According to MACE-MPA-0 (machine-learned potential), the (100) surface of CaRh2Ge2 [I4/mmm, #139] (film 6.2 angstroms in thickness) has a surface energy of 1.29 J m⁻².

According to PET-OMat-S (machine-learned potential), the (110) surface of Pd3AuZn4 [P4/mmm, #123] (film 6.1 angstroms in thickness) has a surface energy of 1.07 J m⁻².

According to HSE06, the (001) surface of La2Ni3Si2 [C2/m, #12] (film 11.9 angstroms in thickness) (remark: doubtful: it includes the strain energy of another functional's geometry) has a surface energy of 1.30 J m⁻².

According to PET-MAD-S 1.6 (machine-learned potential), the (11-20) surface of Sc4C2SbTe [P-6m2, #187] (film 6.9 angstroms in thickness) has a surface energy of 1.23 J m⁻².

At the LDA level, the (110) surface of HfFeB4 [Cmmm, #65] (film 11.1 angstroms in thickness) (remark: doubtful: it includes the strain energy of another functional's geometry) shows a surface energy of 3.67 J m⁻².

According to WC, the (110) surface of TiMnCoGe [F-43m, #216] (film 8.1 angstroms in thickness) (remark: doubtful: it includes the strain energy of another functional's geometry) has a surface energy of 2.31 J m⁻².

At the PBEsol level, the (110) surface of TiVO4 [I4_1md, #109] (film 11.4 angstroms in thickness) shows a surface energy of 0.72 J m⁻².

According to mBEEF, the (11-20) surface of Ga2Al2NP3 [R3m, #160] (film 5.5 angstroms in thickness) (remark: doubtful: it includes the strain energy of another functional's geometry) has a surface energy of 0.72 J m⁻².

At the vdW-DF3-opt2 level, the (11-20) surface of HfN [P6_3/mmc, #194] (film 7.9 angstroms in thickness) (remark: doubtful: it includes the strain energy of another functional's geometry) shows a surface energy of 2.89 J m⁻².

At the HSE06 level, the (110) surface of LiGaO2 [I-42d, #122] (film 4.7 angstroms in thickness) shows a surface energy of 1.34 J m⁻².

At the HISS+SOC level, the (001) surface of scheelite LiLuF4 (film 10.5 angstroms in thickness) (remark: doubtful: it includes the strain energy of another functional's geometry) shows a surface energy of 0.74 J m⁻².

At the HSE06 level, the (110) surface of Ta3Pt4 [I4/mmm] (7.1 Å film) (remark: doubtful: it includes the strain energy of another functional's geometry) shows a surface energy of 2.10 J m⁻².

At the r2SCAN+SOC level, the (100) surface of Pd6Cu2Ge [C2/m, #12] (film 8.0 angstroms in thickness) shows a surface energy of 1.64 J m⁻².

At the HSE06 level, the (010) surface of Tl2HgSe2 [Pbam, #55] (film 17.1 angstroms in thickness) shows a surface energy of 0.17 J m⁻².

According to MS-B86bl, the (110) surface of Sc2CuS [Cmcm, #63] (film 10.5 angstroms in thickness) (remark: doubtful: it includes the strain energy of another functional's geometry) has a surface energy of 1.37 J m⁻².

According to PET-OMat-S (machine-learned potential), the (110) surface of NiVO4 [C2/c] (9.0 Å film) has a surface energy of 0.51 J m⁻².